DFT results

Task: estimate the r2SCAN+U+rVV10 result for VH2Cl6 in C2.
Answer: distance to the convex hull 12 meV atom⁻¹ and mass density 2.07 g/cm3

Task: estimate the r2SCAN result for Ni9Al2Sn in P4/mmm.
Answer: N(EF) 0.59 per eV per atom